Calculated properties

Task: estimate the MACE-MPA-0 (machine-learned potential) result for MoNi2Ru [P4/mmm, No. 123] (remark: without LO-TO splitting).
Answer: top optical phonon 208 cm-1